Simulation summary

Al6PAs5 (R3, No. 146) (on the lattice of Ga6PAs5) was studied in PBEsol, where its median energy of the optical transitions equals 4.324 eV.
CdPbSeTe (P4/nmm, No. 129) (at 4 GPa) was studied in r2SCAN, where its median energy of the optical transitions equals 2.555 eV.
Within TASK, Ga5H9 (I4mm, No. 107) (at 1 GPa) is found to have a median energy of the optical transitions of 6.615 eV.
Na2Se5 (C2/m, No. 12) (+2.25% shear strain between [001] and [010]) was studied in PBEsol, where its median energy of the optical transitions equals 1.977 eV, its energy relative to the unstrained cell equals 0.221 meV/atom and its shear stress equals 0.114 GPa.
CsSrBi (P4/nmm, No. 129) (at 2 GPa) was studied in HLE16, where its median energy of the optical transitions equals 3.880 eV.
AuGa2PSe2 (I-4m2, No. 119) (on the lattice of AgGa2PSe2) was studied in r2SCAN, where its median energy of the optical transitions equals 3.829 eV.
Within SOGGA11, Zr2N2Te (Immm, No. 71) (+3% biaxial strain in the (001) plane) is found to have a median energy of the optical transitions of 3.818 eV, an energy relative to the unstrained cell of 22.02 meV/atom and a mean in-plane stress, positive in tension of 6.041 GPa.
Within mBEEF, C4O6 (P2_1/c, No. 14) is found to have a median energy of the optical transitions of 10.66 eV.
Al8N2AsP3Sb2 (C2, No. 5) (on the lattice of Ga8N2AsP3Sb2) was studied in r2SCAN, where its median energy of the optical transitions equals 4.643 eV.
Na4Y2ScInS8 (C2/m, No. 12) (+1% biaxial strain in the (100) plane) was studied in Hartree-Fock, where its median energy of the optical transitions equals 13.75 eV.
Within HSE06+BSE, SbOCl (P4/nmm, No. 129) is found to have a median energy of the optical transitions of 5.577 eV.
PbTiO3 (R3m, No. 160) (on the lattice of PbHfO3) was studied in r2SCAN, where its median energy of the optical transitions equals 6.225 eV.
Within SCAN+rVV10, cubic perovskite PbZrO3 is found to have a median energy of the optical transitions of 6.181 eV.
β-NiC2O4 was studied in r2SCANh (remark: doubtful: the result may have an error that comes from the set-up or the analysis), where its median energy of the optical transitions equals 11.24 eV.
LaAlSe2 (Cm) (at 6 GPa) was studied in PBEsol, where its median energy of the optical transitions equals 2.166 eV.
2H-YCuO2 (P63/mmc) (-3% biaxial strain in the (0001) plane) was studied in PBEsol, where its median energy of the optical transitions equals 6.207 eV, its energy relative to the unstrained cell equals 17.97 meV/atom and its mean in-plane stress, positive in tension equals -6.392 GPa.